Simulation summary

| crystal | space group | case | theory | ZPL energy for electron capture by the +1 charge state [eV] | Franck–Condon shift for electron capture at charge +1 [eV] | mean phonon energy of the q → q − 1 electron-capture transition with q = +1 [meV] | lower bound on the Huang–Rhys factor S for electron capture in charge state +1 | classical electron capture barrier for charge state +1 [eV] | emission peak energy for radiative electron capture in charge state +1 [eV] |
|---|---|---|---|---|---|---|---|---|---|
| ordered Sc0.125Al0.875N | Cm | point defect La_Sc, chemically ordered alloy | DD-RSH-CAM | 4.49 | 0.83 | 71 | 11.6 | 4.05 | 3.66 |